Calculated properties

- Ca3Au6Si2Ge4 (Fmm2): PBEsol mean bond length at the Si site for 5-fold coordination 2.483 Å